Calculated properties

With optB88-vdW, we obtain for a (110)-oriented surface of Ta8V (space group I4/mmm, tetragonal) (13.8 Å film) a computed band gap of 0.00 eV.
With PBEsol, we obtain for a neutral Ni monovacancy (site 2 of 2) in Pd2Ni3GeSi3 (space group Amm2, orthorhombic) (36-atom cell, from the pure elements) an E_f of 1.32 eV.